Computed values

rhombohedral SnTiZn2O6 (space group R3, No. 146) by HSE06 -> calculated minimum vertical gap between the valence and conduction bands 4.69 eV
rhombohedral WIn6O12 (space group R-3, No. 148) by HSE06 -> calculated minimum vertical gap between the valence and conduction bands 3.72 eV
triclinic Ta4Sc2O2Se11 (space group P-1, No. 2) by HSE06 -> calculated minimum vertical gap between the valence and conduction bands 1.12 eV, calculated E_gap with SO coupling 1.04 eV
rhombohedral AlCoO3 (space group R3c, No. 161) by HSE06 -> calculated minimum vertical gap between the valence and conduction bands 3.89 eV